First-principles data

Compound, Space group, System, Functional, Remark, Isotropic part of the ²⁹Si hyperfine tensor [MHz], Anisotropic HF interaction constant b for ²⁹Si (defined by A∥ = a + 2b) [MHz]
diamond cubic Si, Fd-3m, "Pd on Si's site, charge -1, spin 1/2, about C1 symmetry, nucleus: Si with 4 Si at 2.34 to 2.36 Å, 3.88 Å from the atom with the most spin", PBEsol on HSE06 geometries, "not the lowest state that a search found; the ground state is unsure; rough, as it's sensitive to the k-mesh; the isotropic part lacks core polarization", -17.8, -2.37
4H-carborundum, -, "Ti interstitial defect (Ti_i), 4H polytype, charge +1, spin 3/2, about C3v symmetry, nucleus: Si with 4 C at 1.79 to 1.98 Å and 1 Ti at 2.22 Å, 2.22 Å from the atom with the most spin, mean of 3 alike", DD-PBE0 on HSE06 geometries, the isotropic part lacks core polarization, -4.46, -2.24